Calculated properties

Crystal	Space group	Case	Method	Remark	Result
TiHg	P4/mmm	(101) surface, 14.4 Å film	MVS	-	calculated band gap 0.00 eV
CaPt2In7	Fmmm	Zn substituting for In (12-fold site), 1 in 21	PET-OMat-S (machine-learned potential)	-	substitution energy 0.20 eV
Fe2SnBiO6	R3, rhombohedral	ruthenium-for-iron substitution (RuFe) (3-fold site), 1 in every 8 substituted	r²SCAN	not the ground state	density of states within about 0.4 eV of the Fermi level 0.304 states/eV per atom; spin polarisation near the Fermi level -92.58 %; net spin moment of the cell 32 μB; largest spin moment on one atom 3.896 μB
V2RhPt5	Pbam, orthorhombic	gold-for-platinum substitution (Au_{Pt}) (site 1 of 3), 1 in every 20 substituted	LDA	-	density of states within about 0.4 eV of the Fermi level 1.062 states/eV per atom; spin polarisation near the Fermi level 57.94 %; net spin moment of the cell 7.992 μB; largest spin moment on one atom 1.289 μB
zinc-blende mercury selenide	-	nickel-for-mercury substitution (NiHg), 1 in every 16 substituted	r²SCAN	-	substitution energy 0.51 eV
TiRu3Al2	P-3m1	(10-10) surface, 11.1 Å film	GGA-PBEsol	-	surface energy 2.85 J/m2
D022 titanium trialuminide	-	gold-for-titanium substitution (AuTi), 1 in every 9 substituted	r²SCAN	-	substitution energy 1.73 eV
Co4Pd	R-3m, rhombohedral	-	optB88-vdW	-	density of states within about 0.2 eV of the Fermi level 0.967 states/eV per atom; spin polarisation near the Fermi level -66.15 %; largest spin moment on one atom 1.693 μB
ordered Cs0.5Rb0.5H	P4/mmm, tetragonal	neutral cesium self-interstitial (Cs_{i}), 32-atom simulation cell, with respect to the elemental phases	GGA-PBEsol	-	formation energy 4.47 eV
SrIn5	P6/mmm, hexagonal	-	GGA-PBEsol	-	formation energy -0.26 eV/atom
beta′-MoO3	P21/c	Zr substituting for Mo (site 2 of 2), 1 in 8	MS1	-	net spin moment of the cell 2 μB; largest spin moment on one atom 0.655 μB
In2AlSb3	P1, triclinic	germanium-for-aluminum substitution (GeAl), 1 in every 6 substituted	LDA	-	density of states within about 0.4 eV of the Fermi level 0.403 states/eV per atom
Sc3URe8	P3m1, trigonal	neutral rhenium-on-scandium antisite defect (ReSc) (next to 12 Re, 1 Sc and 3 U), 36-atom simulation cell, with respect to the elemental phases	PET-OMat-S (machine-learned potential)	-	formation energy 2.28 eV
ordered MgSn0.5Si0.5N2	I-4, tetragonal	aluminum-for-silicon substitution (AlSi), -1.5% (001) epitaxial strain, dopant fraction 1/4	LDA	-	net spin moment of the cell 1 μB; largest spin moment on one atom 0.158 μB
Hf6RuAl2	P-62m	neutral Ru-on-Hf antisite (13-fold site), 27-atom cell	GGA-PBEsol	-	density of states within about 0.4 eV of the Fermi level 0.894 states/eV per atom
Rb2NaVF6	Fm-3m, cubic	neutral sodium self-interstitial (Na_{i}), 30 atoms per supercell	r²SCAN	-	density of states within about 0.4 eV of the Fermi level 0.330 states/eV per atom; spin polarisation near the Fermi level 100 %; net spin moment of the cell 7 μB; largest spin moment on one atom 2.259 μB